Calculated properties

bare (0001)-oriented cobalt surface, surface Co atom (bonded to 9 Co, and to F of the adsorbate; 0.2 Å above the adsorbate-free surface's top heavy atom; one of 6 alike) beside reacted MoF6 (split into F5Mo (on Co) and F (on Co)), coverage = 1.19/nm2 by PBEsol ΔSCF on r2SCAN+rVV10 geometries (remark: its lab check passed, but had no case like this; its calibration, in a metal, may not carry over; other products may be lower; about the mean of a spin-split line) => binding energy Eb of the cobalt 2p3/2 level with respect to the Fermi energy after calibration to one experimental line 778.12 eV
bare CoSi2(111), ending in a Si-Co-Si trilayer, surface Co atom (bonded to 7 Si, and to Co of the adsorbate; 0.7 Å below the adsorbate-free surface's top heavy atom) beside reacted Co(CO)3(NO) (split into C2CoNO3 (on Co and Si) and CO (on Co)), coverage 0.91 per nm² by RPBE ΔSCF on r2SCAN+rVV10 geometries (remark: its lab check passed, but had no case like this; its calibration, in a metal, may not carry over; other products may be lower) => binding energy Eb of the cobalt 2p3/2 level with respect to the Fermi energy after calibration to one experimental line 778.38 eV